1. gaseous MoO2Cl2(OMe2)⁻, doublet, in loosely held pieces, anion of: dichloro(dimethyl ether)dioxomolybdenum: ωB97X-D3(BJ) closest Mo-O distance 1.701 Å, closest Mo-Cl distance 2.352 Å
2. gaseous MoO2Cl(OMe), name: chloro(methoxo)dioxomolybdenum: ωB97X-D3(BJ) shortest Mo–O bond length (central atom to ligand) 1.667 Å, center-to-ligand d_max(Mo–O) 1.839 Å, distance between the molybdenum and chlorine atoms 2.262 Å, smallest Cl–Mo–O valence angle 109 °, widest Cl–Mo–O angle 110 °, smallest ∠(O–Mo–O) 109 °